Calculated properties

DFT (r2SCAN) run on BaSr2Y [P4/mmm, No. 123] finished: E_form = 0.16 eV/atom
PET-MAD-S 1.6 (machine-learned potential) run on In2NSb [R3m, No. 160] finished: E_form = 0.10 eV/atom
DFT (r2SCAN) run on ordered Ba0.5Ca0.5AgTeF [P4mm, No. 99] finished: E_form = -2.11 eV/atom
DFT (PBEsol) run on CaScLi2Ga2 [P-3m1] finished: E_form = -0.34 eV/atom
PET-MAD-S 1.6 (machine-learned potential) run on In3NSb2 [P3m1, No. 156] finished: E_form = 0.15 eV/atom
DFT (r2SCAN) run on Ag3LuBr6 [R3, No. 146] finished: E_form = -1.20 eV/atom
hybrid DFT (HSE06) run on LaRhAl4Si2 [P4/mmm, No. 123] (remark: doubtful: it includes the strain energy of another functional's geometry) finished: E_form = -0.75 eV/atom
PET-OMAD-S (machine-learned potential) run on LiAlS2 [I-42d, No. 122] finished: E_form = -1.28 eV/atom